{"compound": "tetragonal NiCu6Zn intermetallic", "space_group": "P4/mmm", "system": "V_Ni[0] defect, 32-atom supercell", "method": "GGA-PBEsol", "D(E) averaged from about 0.4 eV below to about 0.4 eV above E_F [states/eV per atom]": 0.383}
{"compound": "BaCu2GaS4", "space_group": "I-42m", "system": "(100) surface, 12.7 Å film", "method": "r²SCAN", "calculated E_gap [eV]": 0.00}
{"compound": "MgPtAl5", "space_group": "P4/mmm", "system": "neutral Al vacancy (12-fold site), 28-atom cell", "method": "HISS", "D(E) averaged from about 0.4 eV below to about 0.4 eV above E_F [states/eV per atom]": 0.296}
{"compound": "Ti5V3N2", "space_group": "I4/mmm", "method": "HISS", "D(E) averaged from about 0.4 eV below to about 0.4 eV above E_F [states/eV per atom]": 0.399, "polycrystalline shear modulus in the Voigt-Reuss-Hill approximation [GPa]": 126.2, "VRH Young's modulus [GPa]": 316.4, "highest Gamma-point phonon wavenumber of the calculated cell [cm^-1]": 677.0, "Poisson's ratio (Hill)": 0.254, "longitudinal sound speed in the polycrystalline material [km/s]": 8.494}